Calculated properties

r2SCAN run on trigonal CsSc₃Te₄ (space group P-3m1) finished: formation energy per atom = -1.40 eV/atom
HSE06 run on Al15Ti8SbO40 (space group Pm) finished: volumetric mass density = 3.85 g/cm³
RPBE run on monoclinic Ni₂₁B₂₀ (space group C2/m), (001) surface finished: E_ad of C using RPBE = 2.24 eV
r2SCAN+rVV10 run on KNi4Sc16Ge4Te16 (space group P-6m2) finished: volumetric mass density = 5.11 g/cm³, energy relative to competing phases = 50 meV per atom, cohesion energy = 4.75 eV/atom
r2SCAN run on orthorhombic Fe₁₃Ga₃ (space group Amm2) finished: B_0 = 155 GPa
r2SCAN run on cubic V₆RhAl (space group Pm-3) finished: elastic shear modulus = 92 GPa, modulus of elasticity in tension = 239 GPa
r2SCAN run on AcGe3 (space group I4/mmm) finished: formation energy per atom = -0.41 eV/atom
r2SCAN run on orthorhombic CaYO(BO₃) (space group Pnma) finished: magnetic moment per atom = 0.00 μB/atom
r2SCAN run on monoclinic MgZr₂Ta₃C₆ (space group C2/m) finished: formation energy per atom = -0.66 eV/atom
HSE06 run on cubic Ba₃ZnO₄ (space group I-43d) finished: calculated E_g = 4.43 eV
r2SCAN+rVV10 run on BaZn3O4 (space group I-42m) finished: elastic shear modulus = 32 GPa, modulus of elasticity in tension = 86 GPa
r2SCAN run on monoclinic Y₆Hf₁₂Ga₄N₉ (space group C2/m), (101) surface finished: surface energy per unit area = 1.99 J/m^2
HSE06 run on TlTaO3 (space group Pm-3m) finished: calculated smallest direct gap = 1.45 eV, calculated band gap with SOC = 1.31 eV
r2SCAN run on tetragonal Na₄Li₅Mg₆GaSb₈O₃₂ (space group I-4) finished: V/N = 11.8 Å^3/atom
r2SCAN run on monoclinic ThCN (space group C2/m), (111) surface finished: ionization energy = 4.52 eV
r2SCAN+rVV10 run on orthorhombic Ag₂ScIn₂TaS₈ (space group P222₁) finished: V/N = 21.8 Å^3/atom